Simulation summary

Zr-site La in TiN(111)/o-phase Hf0.5Zr0.5O2/TiN(111), 2.5 Å from the outer electrode plane, interface 1, nearest neighbours 6 O, 6.3×10¹³ per cm²; LAK (remark: one site in one model; far spins add noise; not checked against measurements); E_form at the electrode EF vs. dhcp La and hcp Zr: -0.53 eV
N at O's lattice site in an m-HfO2(010) stack between TiN(001) electrodes, 10.0 angstrom from the electrode's outer atomic plane at interface no. 1, inside monoclinic HfO2, bonding partners 3 Hf, 9.4×10¹³ per square centimetre; HSE (remark: one site in one model; not checked against measurements); defect formation energy at the electrode Fermi level, referenced to N2 and O2 molecules: 3.15 eV
interstitial oxygen in a stack of amorphous Al2O3 sandwiched between TaN(001) electrodes with 4.8 more O atoms per nm², distance to the outermost electrode plane 2.0 Å, interface 2, sheet density 8.0×10¹³ cm⁻²; LAK (remark: one site in one model; the defect moves or rebonds away from this site; includes a wider rearrangement of the stack; not checked against measurements); ΔEf at the gate-electrode Fermi level, O2 molecules as reference: -3.13 eV
C on O's site in a stack of amorphous HfO2 between Ti3AlC(001) electrodes, in the electrode's outer plane at interface 1, at a site bonded to 1 Al + 2 Hf, 7.2×10¹³ per cm²; HSE (remark: one site in one model; the defect moves or rebonds away from this site; includes a wider rearrangement of the stack; run without spin; not checked against measurements); formation energy E_form at the metal electrode's Fermi level (chemical potentials from graphite and the O2 molecule): 4.63 eV
V_O in an a-SiO2 stack with Mo(110) electrodes on both sides and 1.8 excess O/nm², 1.6 Å from the outermost electrode layer at interface 2, site with 3 Mo + 1 Si nearest neighbours, areal density 8.9×10¹³ cm⁻²; r²SCAN (remark: one site in one model; only metastable here; includes a wider rearrangement of the stack; not checked against measurements); ΔEf at the gate-electrode Fermi level, O2 molecules as reference: 4.48 eV; energy cost of moving oxygen from this site to an interstitial site deep in the electrode (negative when favourable): 3.52 eV
TaN(001)/a-HfO2/TaN(001) stack with 4.8 excess O nm⁻² and an interstitial H, at a depth of 3.2 Å into the electrode from interface 1, 8.0×10¹³ cm⁻²; HSE (remark: one site in one model; includes a wider rearrangement of the stack; not checked against measurements); ΔEf at the gate-electrode Fermi level, H2 molecules as reference: 0.61 eV
an O vacancy in a stack of amorphous SiO2 between TiN(001) electrodes with 1.7 more O per nm², 8.5 Å from the electrode's outer plane at interface 1, in the amorphous SiO2, at a site bonded to 2 Si, 8.6×10¹³ per cm²; HSE (remark: one site in one model; not checked against measurements); ΔEf at the gate-electrode Fermi level, O2 molecules as reference: 5.35 eV; scavenging reaction energy, this site's O to an inner N site of the electrode with the N pushed interface-ward or into the interface, negative if favorable: 3.78 eV; O scavenging energy, site to pre-existing electrode N vacancy (negative if favorable): 1.21 eV; ΔE_seg of O from this site to the nearer interface (negative = favourable): 1.46 eV
C substituting for O in an orthorhombic Hf0.5Zr0.5O2 capacitor with W(001) electrodes, outermost electrode layer at interface 1, site coordinated by 2 Hf + 1 W, 7.5×10¹³ cm⁻²; HSE (remark: one site in one model; the defect moves or rebonds away from this site; not checked against measurements); formation energy E_form at the metal electrode's Fermi level (chemical potentials from graphite and the O2 molecule): 3.67 eV
interstitial O in a stack of amorphous HfO2 and amorphous SiO2 between TiN(001) electrodes with 1.7 more O per nm², 2.0 Å from the electrode's outer plane at interface 1 (with the amorphous HfO2), 8.6×10¹³ per cm²; HSE (remark: one site in one model; the defect moves or rebonds away from this site; includes a wider rearrangement of the stack; not checked against measurements); ΔEf at the gate-electrode Fermi level, O2 molecules as reference: -4.51 eV
nitrogen vacancy in a stack of a-Al2O3 between two TiN(001) electrodes, electrode side of interface 1, 4.2 Å from the interface, 6 Ti neighbours, 8.6×10¹³ /cm²; r²SCAN (remark: one site in one model; not checked against measurements); ΔEf at the gate-electrode Fermi level, N2 molecules as reference: 2.93 eV
O interstitial in a stack of monoclinic HfO2(010) between two Mo(110) electrodes, in monoclinic HfO2, 9.8 Å from the outermost electrode plane at interface 1, 9.4×10¹³ cm⁻²; HSE (remark: one site in one model; the defect moves or rebonds away from this site; a lone defect's would differ; only one void was searched; not checked against measurements); ΔEf at the gate-electrode Fermi level, O2 molecules as reference: -1.86 eV
interstitial H in a stack of monoclinic ZrO2(010) between TiN(001) electrodes with 5.5 more O per nm², 10.9 Å from the electrode's outer plane at interface 1, in the monoclinic ZrO2, 9.2×10¹³ per cm²; r²SCAN (remark: one site in one model; only one void was searched; not checked against measurements); ΔEf at the gate-electrode Fermi level, H2 molecules as reference: 0.87 eV
substitutional F on the O site in the Pt(111)/m-HfO2(010)/Pt(111) metal–insulator–metal stack, 2.4 Å from the outermost electrode layer at interface 1, site with 2 Hf + 1 Pt nearest neighbours, areal density 9.4×10¹³ cm⁻²; r²SCAN (remark: one site in one model; not checked against measurements); defect formation energy at the electrode Fermi level, referenced to F2 and O2 molecules: -1.16 eV
N doping on the O site in an amorphous HfO2 capacitor stack with Ru(0001) electrodes on both sides, site in the amorphous HfO2 film with 3 Hf bonds, 9.3 Å from the electrode's outermost plane at interface 1, 10.5×10¹³ cm⁻²; r²SCAN (remark: one site in one model; includes a wider rearrangement of the stack; not checked against measurements); defect formation energy at the electrode Fermi level, referenced to N2 and O2 molecules: 4.18 eV
Si on Mo's site in a stack of amorphous Al2O3 between Mo(110) electrodes, in the electrode's outer plane at interface 1, at a site bonded to 3 Al + 10 Mo, 8.9×10¹³ per cm²; r²SCAN (remark: one site in one model; includes a wider rearrangement of the stack; not checked against measurements); formation energy at the electrode's Fermi level (against Si and bcc Mo): -0.66 eV
an O vacancy in a stack of amorphous HfO2 between W(110) electrodes with 6.2 more O per nm², 1.4 Å from the electrode's outer plane at interface 2, at a site bonded to 1 Hf + 3 W, 8.8×10¹³ per cm²; r²SCAN (remark: one site in one model; not checked against measurements); ΔEf at the gate-electrode Fermi level, O2 molecules as reference: 4.85 eV; energy cost of moving oxygen from this site to an interstitial site deep in the electrode (negative when favourable): 4.93 eV; ΔE_seg of O from this site to the nearer interface (negative = favourable): 0.53 eV